| crystal | case | method | remark | log10 f_monomer at equilibrium, formula-unit basis, 100 °C | log10 f_monomer at equilibrium, formula-unit basis, 200 °C | log10 f_monomer at equilibrium, formula-unit basis, 300 °C | log10 f_monomer at equilibrium, formula-unit basis, 400 °C |
|---|---|---|---|---|---|---|---|
| gaseous IrCl3 | 10 Pa partial pressure, N2 buffer gas at 100 Pa | ωB97M-V//PBE0-D3(BJ) | not checked against measurements; an entropy counts only the lowest spin's states; spin-contaminated; a ground state's spin is unsure | -6.5 | -3.6 | -1.7 | -0.4 |